Within r2SCAN meta-GGA, a nanosheet of VOCl [Pmmn] (2-layer) is found to have an electron affinity of 5.43 eV.
Within DFT (PBEsol), PtSeTe [P3m1] is found to have a volume of 21.8 Å³/atom.
Within DFT (PBE), the CuAu (0 1 0) surface [C2/m] (t_film = 13.7 Å) is found to have a mean distance to the nearest neighbour of 2.673 Å, a distance between the film's outermost nuclei of 12.24 Å and a shortest distance between two atoms of 2.579 Å.
Within MACE-MPA-0 (machine-learned potential), ordered Si2Ge0.5Sn0.5C [Cm] is found to have a volume of 17.3 Å³/atom.
the NiCuAl2 (1 1 0) surface [P4/mmm] (t_film = 6.1 Å) was studied in DFT (PBEsol), where its mean distance to the nearest neighbour equals 2.465 Å, its distance between the film's outermost nuclei equals 4.233 Å and its shortest distance between two atoms equals 2.383 Å.
Within optB88-vdW, the IrRhAl2 (1 1 0) surface [P4/mmm] (t_film = 6.3 Å) is found to have a density of states within about 0.2 eV of the Fermi level of 0.466 states/eV per atom.
Within PBE+D3(BJ), a nanosheet of TaW3S8 [Cm] (2-layer) is found to have a work function of 5.72 eV.
Within PBE+D3(BJ), a nanosheet of GaAlO3 [R3m] (layer number N = 1) (remark: doubtful) is found to have an ionization potential of 8.39 eV.
MgCr2Se4 [Fd-3m] was studied in DFT (PBEsol), where its density equals 4.943 g/cm³, its mean distance to the nearest neighbour equals 2.521 Å, its lattice constant a equals 10.61 Å and its mean distance from Mg to its 4 nearest neighbours equals 2.545 Å.
ordered TiGe0.5Si1.5 [C2] was studied in RPBE, where its density of states within about 0.2 eV of the Fermi level equals 0.357 states/eV per atom.
Within DFT (PBEsol), the C54 TiGe2 (0 0 1) surface [Fddd] (t_film = 10.9 Å) is found to have a work function of 4.11 eV.
Within DFT (PBEsol), RbKCu6S4 [Cm] is found to have a volume of 17.6 Å³/atom.
NbW3Si3Ge [Pmm2] was studied in DFT (PBE), where its density of states within about 0.4 eV of the Fermi level equals 0.610 states/eV per atom.
The (11-20) surface of MoSi3C4 [P3m1] (4.6 Å film) was studied in r2SCAN+rVV10, where its work function equals 4.95 eV.
A bismuth-on-vanadium substitution (Bi_V) in Hf2TiVN4 [P2/m] (sublattice concentration 1/4) was studied in DFT (PBEsol), where its density of states within about 0.4 eV of the Fermi level equals 0.374 states/eV per atom, its spin polarisation near the Fermi level equals -1.40 %, its net spin moment of the cell equals 1.585 μB and its largest spin moment on one atom equals 1.676 μB.
Within PBE+D3(BJ), a neutral selenium-on-tungsten antisite defect (SeW) (next to 6 S) in ordered W0.5Mo0.5SSe [P3m1] (36-atom supercell) (remark: doubtful) is found to have a net spin moment of the cell of 0.172 μB and a largest spin moment on one atom of 0.046 μB.
Within WC, V3BiSb [R-3m] (remark: doubtful: it includes the strain energy of another functional's geometry) is found to have an energy of mixing from V3Sb2 and V3Bi2 in the R-3m structure of 22.51 meV/atom.
the Ni2In3 (0001) surface [P-3m1] (t_film = 10.6 Å) was studied in DFT (PBEsol), where its mean distance to the nearest neighbour equals 2.619 Å, its distance between the film's outermost nuclei equals 8.946 Å and its shortest distance between two atoms equals 2.599 Å.
A neutral H interstitial in L10 NiPt [P4/mmm] (32-atom cell) was studied in DFT (PBE), where its density of states within about 0.4 eV of the Fermi level equals 1.395 states/eV per atom, its spin polarisation near the Fermi level equals -42.48 %, its net spin moment of the cell equals 16.64 μB and its largest spin moment on one atom equals 0.753 μB.
Ti5Ni2PdSi8 [Pm] was studied in MACE-MPA-0 (machine-learned potential), where its formation energy equals -0.53 eV/atom.
Within HSE03, Pd substituting for Li in LiAg3I4 [P-43m] (1 in 4) (remark: doubtful) is found to have a net spin moment of the cell of 1 μB.
the bcc K (0 0 1) surface (t_film = 15.6 Å) was studied in r2SCAN+rVV10, where its work function equals 2.22 eV. When K (Im-3m) is measured, the work function is 2.2 eV (approximate value, photoelectric).
An arsenic-on-selenium substitution (AsSe) in ordered ZnS0.5Se0.5 [P3m1] (+3% equibiaxial strain parallel to (0001), As doping level 25%) was studied in PBE+D3, where its computed widest gap near the Fermi level equals 1.079 eV and its computed gap between filled and empty levels equals 0.000 eV.
Within DFT (PBE), the LiAg2 (0001) surface [P-3m1] (t_film = 13.7 Å) is found to have a mean distance to the nearest neighbour of 2.752 Å, a distance between the film's outermost nuclei of 11.16 Å and a shortest distance between two atoms of 2.747 Å.